Computed values

[CCSD(T)//ωB97X-D3(BJ)] the gas-phase dissociation SbHCl2 → SbCl2 + H (remark: not checked against measurements): BDE at 0 K = 2.61 eV
[r2SCAN meta-GGA] amorphous InGaZnO_x (In/Ga/Zn molar ratio 4/2/3), O atom (bonded to 3 In and 1 Ga; 2.61 Å from the defect) at an O vacancy holding two H (charge +2; as one H on metal and a hydroxyl; the missing O was bonded to 4 In; nearest metals In at 2.1 Å, In at 2.3 Å, In at 2.6 Å, In at 2.6 Å and In at 3.3 Å) (remark: such values missed their lab check; a learned potential made the glass): NQCC C_Q for ¹⁷O = -1.70 MHz, EFG asymmetry parameter η = 0.24